{"compound": "Ti3NbCo8", "space_group": "R3m", "system": "+1.5% biaxial strain in the (11-20) plane", "method": "PBEsol", "lattice constant a [Å]": 4.697, "lattice constant c [Å]": 23.16, "density [g/cm³]": 8.074, "longest distance from Nb to its first shell of neighbours [Å]": 2.922, "strain normal to the (11-20) plane [%]": -1.038}
{"compound": "ZrTiGe2", "space_group": "Pmmn", "system": "pressurized to 6 GPa", "method": "PBEsol", "longest distance from Ge to its first shell of neighbours [Å]": 2.855, "change in volume [%]": -4.410}
{"compound": "Mg14SnSb", "space_group": "Amm2", "system": "-1.6% biaxial strain in the (001) plane", "method": "PBEsol", "remark": "doubtful", "energy relative to the unstrained cell [meV/atom]": 3.507}
{"compound": "Pb3Si2C", "space_group": "I-4m2", "method": "PBE", "formation energy [eV/atom]": 0.91}
{"compound": "Mn5Tl3O14", "space_group": "P31m", "method": "PBE+U", "formation energy [eV/atom]": -1.29}
{"compound": "BaTiCO", "space_group": "P3m1", "method": "PBEsol", "computed band gap [eV]": 1.23}
{"compound": "BaSnRu2O6", "space_group": "P4/mmm", "method": "SevenNet-l3i5 (machine-learned potential)", "formation energy [eV/atom]": -1.26}
{"compound": "InAlB2P4", "space_group": "R3m", "method": "PBE", "remark": "doubtful: the result may have an error that comes from the set-up or the analysis", "mean distance from the P site to its first shell of neighbours [Å]": 2.187}
{"compound": "HfMo3N4", "space_group": "P2/m", "method": "WC", "computed band gap [eV]": 0.00}
{"compound": "K2ZrWO6", "space_group": "P4/mmm", "method": "PBE", "density of states within about 0.2 eV of the Fermi level [states/eV per atom]": 0.097}
{"compound": "AuNiPdSn", "space_group": "P3m1", "system": "(11-20) biaxial strain, ε = -2%", "method": "PBEsol", "strain normal to the (11-20) plane [%]": 3.176}
{"compound": "nickel monoaluminide", "space_group": "P213", "system": "lattice fixed to that of PtAl", "method": "r²SCAN", "density of states within about 0.2 eV of the Fermi level [states/eV per atom]": 0.358}